First-principles data

## Si on C's site near the interface of SiO2 on 4H-SiC(1-100), 0.2 Å into the amorphous SiO2 from interface 1, at a site bonded to 1 O + 3 Si
hybrid DFT (HSE06) results
remark: one site in one model; this method missed its lab check
isotropic hyperfine coupling constant A_iso of the 29Si nucleus with the most spin density, charge state +1: -43.9 MHz

## interstitial H near the SiO2/Si0.75Ge0.25(110) interface, with Si0.75Ge0.25 strained to match Si, 0.1 Å inside the Si0.75Ge0.25 from interface no. 2, bonded to 2 Si for the +1 charge state, to 1 Si for the -1 charge state
hybrid DFT (HSE06) results
remark: one site in one model; this method missed its lab check
isotropic hyperfine coupling constant A_iso of the 29Si nucleus with the most spin density, charge state 0: -266.4 MHz

## a Si dangling bond (backed by three O) near the interface of nitrided SiO2 on Si(001), 5.9 Å into the amorphous SiO2 from interface 1
hybrid DFT (HSE06) results
remark: one site in one model; this method missed its lab check
isotropic hyperfine coupling constant A_iso of the 29Si nucleus with the most spin density, charge state 0: -1101.6 MHz

## an O vacancy near the interface of amorphous Al2O3 on amorphous SiO2, 5.9 Å into the amorphous SiO2 from interface 1, at a site bonded to 2 Si
hybrid DFT (HSE06) results
remark: one site in one model; this method missed its lab check
isotropic hyperfine coupling constant A_iso of the 29Si nucleus with the most spin density, charge state -1: -1039.3 MHz

## an N vacancy near the interface of Si3N4 on the polar faces of GaN, 1.2 Å into the amorphous Si3N4 from interface 1, the Ga face, (0001), of GaN against Si3N4, at a site bonded to 1 Ga + 2 Si
hybrid DFT (HSE06) results
remark: one site in one model; this method missed its lab check
isotropic hyperfine coupling constant A_iso of the 29Si nucleus with the most spin density, charge state 0: -605.1 MHz

## near-interface Si vacancy in Si4O5N2/Si(001), 1.8 Å into the Si from interface 2, at a site bonded to 4 Si
hybrid DFT (HSE06) results
remark: one site in one model; this method missed its lab check
isotropic hyperfine coupling constant A_iso of the 29Si nucleus with the most spin density, charge state +1: -165.7 MHz